Computed values

DFT (r2SCAN) gives NbRuCo2 (space group P4/mmm) a formation energy per atom of -0.04 eV/atom.
DFT-PBEsol predicts that ordered Zr0.25Ti0.75N (space group Cmmm) has a formation energy per atom of -1.88 eV/atom.